crystal; symmetry; method; remark; hole effective mass (harmonic mean over directions) [m_0]
BaZrO3; I4/mcm; LDA; doubtful; 1.718